First-principles data

crystal & symmetry & theory & remark & ΔE$_f$ [eV per atom] \\
\hline
CuBiPCl & P3m1, no. 156 & LDA & - & -0.3 \\
InAg$_3$O$_2$ & Pmma, no. 51 & LAK & doubtful: it includes the strain energy of another functional's geometry & -0.4 \\
Sc2GaAlN4 & Pmm2 & optB88-vdW & doubtful: it includes the strain energy of another functional's geometry & -1.4 \\
CsVSe2O8 & P321 & PBE+U & - & -1.6 \\
ScLuSi$_2$O$_7$ & C2, no. 5 & PBEsol & - & -3.3 \\
LaAgCu & P$\bar{6}$m2, no. 187 & LDA & doubtful: it includes the strain energy of another functional's geometry & -0.1 \\
Li$_5$MnO$_4$ & Aea2, no. 41 & PBE+U & - & -2.1 \\
TiNb$_3$Ru$_4$ & Cmmm, no. 65 & BLYP & doubtful: it includes the strain energy of another functional's geometry & -0.4 \\